First-principles data

RhZn₃As₃ (space group P1, #1) by r²SCAN+rVV10 → enthalpy of formation -0.3 eV per atom